Compound; Space group; Case; Method; Remark; Formation energy [eV/atom]; measured
Nd2CuO4-type PdLa2O4; -; -; AM05; doubtful: it includes the strain energy of another functional's geometry; -2.37; -
ordered PdGe0.5Si0.5; P21/m; -; DFT-PBEsol; -; -0.56; -
Cu3AsSe2S2; Cmm2; -; DFT (r2SCAN); -; -0.05; -
Cr4ZrN5; R-3m; -; AM05; doubtful: it includes the strain energy of another functional's geometry; -0.83; -
ordered Mg0.375Cd0.625Te; Amm2; Amm2 order with 38% unlike pairs; DFT-PBE; -; -0.61; -
Cd2Hg2O3Se; P4/mmm; -; MACE-MPA-0 (machine-learned potential); -; -0.50; -
MnFePt2; Pmmm; -; MACE-MPA-0 (machine-learned potential); -; -0.29; -
SbGaAs2; R3m; -; SevenNet-0+D3(BJ) (machine-learned potential); -; -0.01; -
Zn3LaSi2; P6/mmm; -; DFT-PBEsol; -; -0.22; -
delafossite CuAlO2; R-3m; -; DFT-PBEsol; -; -2.08; -
BiLiO3; R-3c; -; DFT-PBE; doubtful: it includes the strain energy of another functional's geometry; -1.18; -
Pb2HfRuO6; P4/mmm; -; SevenNet-l3i5 (machine-learned potential); -; -1.72; -
Rb2CaZnF6; P4/mmm; -; DFT-PBEsol; -; -3.00; -
GeSe; P63/mmc; -; MACE-MPA-0 (machine-learned potential); doubtful: it includes the strain energy of another functional's geometry; -0.19; GeSe (Pnma): formation enthalpy = -50.3 kJ/mol (298.15 K, fluorine combustion calorimetry)
PdCo; R-3m; -; PET-OMat-S (machine-learned potential); -; 0.10; -
Ni3CoSi4; Pm; -; DFT (r2SCAN); doubtful: it includes the strain energy of another functional's geometry; -0.47; -